DFT results

## CH3 on Ni-terminated δ-Ni2Si(100) (b < a < c setting) with 5.7 Cl nm⁻² preadsorbed, 1.05 nm² cell
r2SCAN+rVV10//rev-vdW-DF2 results
remark: the same calculation in rev-vdW-DF2 missed its lab check on clean surfaces
adsorption energy (negative if bound): -2.27 eV
change in adsorption energy from the clean surface (positive if weaker): -0.12 eV

## Hf(NEtMe)4 adsorbed on hydroxylated wurtzite ZnO(0001), with 5.6 bridging OH per nm², coverage 0.69 per nm², intact
r2SCAN+rVV10 results
remark: not checked against measurements; the slab has an unscreened polarization field; a bond of the surface opens
adsorption energy (negative if bound): -2.87 eV

## WO2F2 on Si-terminated tetragonal WSi2(112) with 4.8 preadsorbed O atoms per nm², 1.24 nm² cell
r2SCAN+rVV10//rev-vdW-DF2 results
remark: the same calculation in rev-vdW-DF2 missed its lab check on clean surfaces; the surface itself rearranges
adsorption energy (negative if bound): -3.86 eV
change in adsorption energy from the clean surface (positive if weaker): -0.39 eV

## Rh(MeCp)(chd) adsorbed on Rh(111) precovered with 7.6 O per nm², 1.57 nm² cell, chd: 1,3-cyclohexadiene
r2SCAN+rVV10//rev-vdW-DF2 results
remark: the same calculation in rev-vdW-DF2 missed its lab check on clean surfaces; includes a transfer of charge that depends on the cell, and is probably overstated; the layer has a lower arrangement that the search missed; the search may have missed a lower arrangement of the layer; the slab's lower magnetic state isn't used
adsorption energy (negative if bound): -1.33 eV